In₇As₆Sb [P1, #1], neutral V_In (site 1 of 7), 28-atom supercell
functional: r2SCAN
mean radial shift ⟨Δr⟩ of the defect's first neighbours (negative if inward): -0.396 Å
largest host-atom relaxation distance: 0.783 Å